Computed values

Sc3Ni2Ga9 (Immm) / r2SCAN meta-GGA / G: 60 GPa / Young modulus: 149 GPa